Simulation summary

ScNiCu2(010) surface (Pmmn, #59), spin polarization neglected by DFT-r2SCAN → electron work function 4.06 eV
Y5Si3C (P63/mcm), (0001) surface by DFT-r2SCAN → electron work function 2.47 eV
ZrGa(010) surface (Cmcm, #63) by DFT-r2SCAN → electron work function 3.16 eV
SmPtAl (Pnma), (210) surface by DFT-r2SCAN → electron work function 3.53 eV
Co17Ni12 (I-43m), (110) surface by DFT-r2SCAN → electron work function 4.65 eV
LaReIrSi2 (I-4m2), (001) surface by DFT-r2SCAN → electron work function 2.10 eV
TiAl2Si (I-4m2), (110) surface by DFT-r2SCAN → electron work function 4.04 eV
Sc4B2N3(10-13) surface (P-3m1, #164) by DFT-r2SCAN → electron work function 2.97 eV
LiTaAl2(311) surface (P4/mmm, #123) by DFT-r2SCAN → electron work function 3.95 eV
Ra2N(01-12) surface (P-3m1, #164) by r²SCAN+D4 → electron work function 2.07 eV
Ho3Pt2(301) surface (P4/mbm, #127) by DFT-r2SCAN → electron work function 3.16 eV
Mg2Pd4InSn(11-20) surface (R-3m, #166) by DFT-r2SCAN → electron work function 4.31 eV
W2Al3Si(130) surface (C222_1, #20) by DFT-r2SCAN → electron work function 4.43 eV
Fe3Ni (Cmmm), (112) surface by DFT-r2SCAN → electron work function 4.85 eV
Ca3Lu2Ge5(100) surface (Pnma, #62) by DFT-r2SCAN → electron work function 2.09 eV
Bi4Cu8O4S7(001) surface (P2/m, #10) by r²SCAN+rVV10 → electron work function 6.06 eV